Simulation summary

When tetragonal Ba2Sr2Au2O (I4/mmm) is calculated with TM (remark: doubtful: it includes the strain energy of another functional's geometry), the excess enthalpy over a mechanical mixture of I4/mmm Ba4Au2O and I4/mmm Sr4Au2O is 69.53 meV atom⁻¹.